When La4SnSbS2 (space group P2/m) is calculated with r2SCAN+rVV10, the ρλ along the worst axis is 32.4 ×10⁻¹⁶ Ω m².
We ran DFT-r2SCAN on Ca2Ni2GaC (space group Immm) and found that its mean Bader basin volume V_Bader of Ca is 14.3 Å3, its mean Bader basin volume V_Bader of Ni is 19.6 Å3, its mean Bader basin volume V_Bader of Ga is 23.0 Å3 and its mean Bader basin volume V_Bader of C is 16.0 Å3.
We ran DFT-r2SCAN on the 189Os Mössbauer spectrum of Sr2GdOsO6 (space group P21/c) and found that its δ(Os) relative to the ¹⁸⁹Ir source is -0.10 mm/s.
When Y4CuZn2Al (space group R-3m) is calculated with DFT-r2SCAN, the L* is 76, the colour parameter a* is -1, the CIELAB b* is 0.00 and the CIELAB chroma C* is 1.